DFT results

At the r2SCAN level, a (111) slab of AuCu3-type YTl$_{3}$ (#221) (t$_{film}$ = 10.8 Å) shows a mean distance to the nearest neighbour of 3.255 Å, a distance between the film's outermost nuclei of 8.654 Å and a shortest distance between two atoms of 3.190 Å.
At the r2SCAN level, the (110) surface of MnRh2Al (Fm-3m) (4.2 Å film) shows a mean distance to the nearest neighbour of 2.526 Å, a distance between the film's outermost nuclei of 2.403 Å and a shortest distance between two atoms of 2.500 Å.